Within ωB97M(2)//PBE0-D3(BJ), the gas-phase reaction SbMe3 + NH3 → SbMe2(NH2) + CH4 (remark: not checked against measurements) is found to have a reaction enthalpy at 298 K of -17.5 kJ/mol.
Within ωB97M(2)//PBE0-D3(BJ), the gas-phase reaction Ga(NEt2)3 + H2S → Ga(NEt2)2(SH) + HNEt2 (remark: not checked against measurements) is found to have a reaction enthalpy at 298 K of -61.8 kJ/mol.
Within r2SCAN+rVV10//PBE0-D3(BJ), the gas-phase reaction Ir(acac)3 → Ir(acac)2(CH3) + CH3C(O)CHCO (acac: acetylacetonate) (remark: not checked against measurements) is found to have a reaction enthalpy at 298 K of 227.4 kJ/mol.
the gas-phase reaction Mg(NMe2)2 + H2O → Mg(NMe2)(OH) + HNMe2 was studied in r2SCAN-D4//PBE0-D3(BJ) (remark: not checked against measurements), where its reaction enthalpy at 298 K equals -70.2 kJ/mol.
Within PBE0-D3(BJ)//ωB97X-D3(BJ), the abstraction ZrCl₄(g) + H(g) → ZrCl₃(g) + HCl(g) (remark: the same calculation in ωB97M-V missed its lab check on transition metals' reaction enthalpies) is found to have a reaction enthalpy at 298 K of 50.5 kJ/mol.
the gas-phase abstraction Ir(EtCp)(cod) + CH3 → Ir(cyclo[C(CH2CH2)CHCHCHCH])(cod) + CH4 (cod: 1,5-cyclooctadiene) was studied in r2SCAN-D4//ωB97X-D3(BJ) (remark: the same calculation in ωB97M-V missed its lab check on transition metals' reaction enthalpies), where its reaction enthalpy at 298 K equals -17.6 kJ/mol.
Within r2SCAN-D4//PBE0-D3(BJ), the gas-phase reaction Ta(nPr)Cl4 → TaHCl4 + propene (remark: not checked against measurements) is found to have a reaction enthalpy at 298 K of 115.4 kJ/mol.
Within PBE0-D3(BJ), the gas-phase reaction CH3CHO → CH3CO + H (remark: not checked against measurements) is found to have a reaction enthalpy at 298 K of 360.5 kJ/mol and a reaction entropy at 298 K and 1 bar of 120 J/(mol K).
the gas-phase reaction cyclo[C(CH(CH3)2)CH2CH2CH(CH3)CH2CH] → cyclo[C(CH(CH3)2)CHCH2CH(CH3)CHCH] + H2 was studied in ωB97M(2)//PBE0-D3(BJ) (remark: not checked against measurements), where its reaction enthalpy at 298 K equals 119.5 kJ/mol.
the gas-phase protolysis Ir(EtCp)(chd) + HI → Ir(chd)I + EtCpH (EtCpH: 1-ethylcyclopentadiene, chd: 1,3-cyclohexadiene) was studied in PBE0-D3(BJ)//ωB97X-D3(BJ) (remark: the same calculation in ωB97M-V missed its lab check on transition metals' reaction enthalpies), where its reaction enthalpy at 298 K equals 77.9 kJ/mol.
Within ωB97M-V//PBE0-D3(BJ), the gas-phase reaction TiH(NEt2)3 → Ti(NEt2)2 + HNEt2 (remark: not checked against measurements; unsure, as CCSD(T) disagrees) is found to have a reaction enthalpy at 298 K of 233.2 kJ/mol, a Gibbs energy of reaction at 298 K and 1 bar of 173 kJ/mol, a Gibbs energy of reaction at 500 K and 1 bar of 128 kJ/mol and a Gibbs energy of reaction at 700 K and 1 bar of 85 kJ/mol.
Within ωB97M(2)//PBE0-D3(BJ), the gas-phase reaction Si2H6 → SiH3SiH2 + H (remark: not checked against measurements) is found to have a reaction enthalpy at 298 K of 374.3 kJ/mol.